DFT results

PBEsol ΔSCF on r2SCAN+rVV10 geometries run on hydroxylated (1̄11) facet of m-HfO₂ bearing 2.3 terminal and 2.3 bridging OH groups plus 2.3 adsorbed H₂O per nm², surface Hf atom (bonded to 6 O, and to O of the adsorbate; 2.0 Å below the adsorbate-free surface's top heavy atom) beside intact adsorbed acetylacetone (enol), adsorbate coverage of 0.76 per nm² (remark: its lab check passed, but had no case like this; at best metastable, as a reacted form is lower; less sure for a transition metal in a compound) finished: core-level Hf 4f7/2 binding-energy shift (relative to the substrate's own line) = 0.26 eV
DFT-HSE06 run on Si, pair made of C on a lattice site and Te on a lattice site, lowest formation energy configuration for each q finished: transition level above the valence band top at a hydrostatic volume change of -1.5% (+1/0) = 0.490 eV, transition level above the valence band top at a hydrostatic volume change of +1.5% (+1/0) = 0.521 eV, transition level above the valence band top at -2% biaxial strain in the (001) plane in the most favourable orientation (+1/0) = 0.374 eV, transition level above the valence band top at +2% biaxial strain in the (001) plane in the most favourable orientation (+1/0) = 0.353 eV, transition level above the valence band top at -1% strain under uniaxial stress along [110] in the most favourable orientation (+1/0) = 0.412 eV, transition level above the valence band top at +1% strain under uniaxial stress along [110] in the most favourable orientation (+1/0) = 0.457 eV